First-principles data

| formula | symmetry | system | functional | remark | result |
|---|---|---|---|---|---|
| HfZrO4 | Pc | Sr on Hf's site next to W on Hf's site, polar orthorhombic phase, Hf and Zr in alternate (001) planes, charge -2, spin 1, about C1 symmetry, nucleus: W with 7 O at 2.00 to 2.20 Å, part of the defect and with the most spin | PBEsol on HSE06 geometries | transition-metal guests' couplings missed their lab check; the orbital term is left out, and may be large; the isotropic part lacks core polarization | axial part b of the tungsten-183 hyperfine interaction (A∥ = a_iso + 2b) 7.94 MHz |
| reaction Ir(CH2CHCHCH2)(Cp)* → Ir(CH2CHCHCH2)* + (Cp)* on Ir(211) precovered with 7.7 NH per nm² | - | slab cell with a surface area of 1.82 nm² | optB88-vdW//rev-vdW-DF2 | the same calculation in rev-vdW-DF2 missed its lab check on clean surfaces' barriers | activation energy from the adsorbed reactant 1.39 eV |
| zircon (ZrSiO4) | - | interstitial Fe diffusion, path: the lowest for long-range travel along one line, charge +3 | HSE06 | not checked against measurements | migration barrier Em 0.37 eV; pressure derivative of the migration barrier, dE_m/dP 1.1 Å^3 |
| bare InP(110) surface | - | surface P atom (bonded to 2 F and N of the adsorbate; 0.8 Å above the adsorbate-free surface's top heavy atom) beside reacted NF3 (split into N (on In and P), 2 × F (on P) and F (on In)), surface coverage 0.68 nm⁻² | PBEsol ΔSCF on r2SCAN+rVV10 geometries | its lab check passed, but had no case like this; other products may be lower | P 2p3/2 core-level binding energy (CLBE, from the surface's pre-adsorption vacuum level, aligned to one measured peak) 137.49 eV; P 2p3/2 BE shift from the substrate signal 3.98 eV |